Simulation summary

At the r²SCAN level, TbVO4 in I41/a (no spin) shows a density of 6.37 g/cm³.
At the r²SCAN level, GeIrO3 in P-3m1 shows a net magnetic moment of 0.00 μB/atom.
According to AMSET (on r²SCAN's bands), Cu2MgIn2S5 in Cm has a mobility of electrons in the cell of 515.1 cm²/(V s) and a mobility of holes in the cell of 40.0 cm²/(V s).
According to r²SCAN, a (11-3)-oriented LiNd2RuO6 surface in P2_1/c has a surface energy of 1.23 J/m2.